Simulation summary

compound; symmetry; system; theory; surface energy [J/m²]
Zn2SrP2; P-3m1, No. 164; (10-11) facet, top layer Zn, then P; r2SCAN; 0.5
ilmenite-type MnZnO3; -; (0001) facet, top layer Zn, then 3 O; r2SCAN+U; 0.7
V3Ga2MgO8; C2/m, No. 12; (001) facet, top layer a half-occupied layer of Mg, then Ga; r2SCAN; 1.5
Mg5CrRh6; Immm; (001) surface, ending in Mg2Rh2 over MgCrRh2; r2SCAN; 1.6
CoAg2Ba2O2Se2; I4/mmm, No. 139; (105) facet, top layer a half-occupied layer of O, then Ag; r2SCAN; 0.5
Ni4ZnO5; C2/m, No. 12; (31-2) facet, top layer Ni4ZnO5, then Ni4ZnO5; r2SCAN+U; 1.1
In2SnSe4; C2/m; (100) surface, ending in half a plane of Sn over Se; r2SCAN+rVV10; 0.2
tetragonal HfSrO3; I4/mcm, No. 140; (100) facet, top layer O, then SrHfO; r2SCAN; 1.4
Ga2Hf3Sb; Pbcm, No. 57; (110) facet, top layer Sb, then Hf; r2SCAN; 1.7
CoFe3; P4/mmm, No. 123; (110) facet, top layer a half-occupied layer of FeCo, then 2 Fe; r2SCAN; 2.8
IrSnCaO6; P-31c, No. 163; (0001) facet, top layer a half-occupied layer of Ca, then 3 O; r2SCAN; 0.8
SrSi7N10; Pc, No. 7; (010) facet, top layer N, then Sr, 2 Si and 2 N; r2SCAN; 2.2